| Formula | Case | Theory | Remark | Result |
|---|---|---|---|---|
| α-cristobalite SiO2(101) with 4.9 single silanols per nm² | surface O atom (bonded to 2 Si, and to La of the adsorbate; 1.7 Å below the adsorbate-free surface's top heavy atom) beside the adsorbed product of the step La-O-H* + HfCl4 → La-O-HfCl3* + HCl (earlier: LaCp3 binds at O-H and loses Cp as CpH, then H2O replaces the grafted group's Cp with OH, releasing CpH (twice)), coverage 0.61 per nm² | PBEsol ΔSCF on r2SCAN+rVV10 geometries | its lab check passed, but had no case like this; the product may have lower forms | binding energy Eb of the oxygen 1s level with respect to the vacuum level of the surface without adsorbates (calibrated to one measured line) 538.23 eV; O 1s relative binding energy (substrate line set to zero) 0.29 eV |
| diffusion of the Si vacancy along the coincidence interface of tetragonal MoSi2(110) with N-terminated WC-type TaN(0001) | surface cell ratio 4:9, misorientation 0.1°, ε1 = 2.8% and ε2 = 2.5% in TaN | RPBE | the same calculation in r2SCAN missed its lab check; an idealized interface | migration barrier Em, [-111] direction 1.45 eV; Em (in-plane, ⊥ [-111]) 1.45 eV; lowest-direction migration energy relative to bulk 0.92 eV; migration barrier in the easiest direction minus the bulk's, plus the segregation energy -0.68 eV |
| benzene adsorbed on β-Si3N4(0001) with 6.0 F and 6.0 NH per nm² | molecular adsorption, coverage 0.67 nm⁻² | r2SCAN+rVV10 | - | shortest nonbonded H···H distance between adsorbate and surface 2.23 angstrom |
| SiHCl3* on Si-terminated C54-TiSi2(111) precovered with 8.8 Si*/nm² | slab cell with a surface area of 1.36 nm² | RPBE//rev-vdW-DF2 | the same calculation in rev-vdW-DF2 missed its lab check on clean surfaces | adsorbate binding energy (negative = attractive) 0.24 eV |